First-principles data

crystal & case & theory & remark & integrated IR absorption intensity per cell, polarised along the surface normal [km/mol] \\
\hline
α-cristobalite SiO2(101) with 4.9 single silanols per nm² & band of the bend of OH bonded to Si (the lower in wavenumber of 2 such; one mode per cell) at the reacting site after the step O-HfCl3* + NH3 → O-HfCl2(NH2)* + HCl (earlier: HfCl4 binds at O-H and loses Cl as HCl), 1.6 nm² cell & DFT-PBEsol & not checked against measurements; another conformer than in r2SCAN+rVV10; the product may have lower forms & 93 \\
otherwise hydrogen-covered silicon (110) face & band of the Si-H stretch of SiH bonded to three Si (one mode per cell) beside the reacting site before the step H2O(g) → OH* + H* (at two bonded surface atoms (bare Si and bare Si)), slab model with a cell area of 1.3 nm² & r2SCAN+rVV10 & not checked against measurements & 10 \\